Calculated properties

Hf2ZnC [R-3m] by r²SCAN -> lattice constant a 3.262 Å, c lattice constant 20.83 Å
GaAl₃SbPAs₂ [Amm2, #38] by AM05 (remark: doubtful) -> average electron effective mass 0.21 m_0
TiAl₈ [I4/mmm, #139] by EAM (force field) -> elastic modulus C44 50.60 GPa, Hill-averaged Poisson ratio 0.313, polycrystalline longitudinal sound velocity 7.283 km/s, shear sound speed (polycrystalline) 3.801 km/s, elastic Debye temperature θD 497.6 K
La₄Te₂SeS [P2/m, #10], neutral O at an interstitial site, periodic cell with 32 atoms by r²SCAN -> largest host-atom relaxation distance 0.253 Å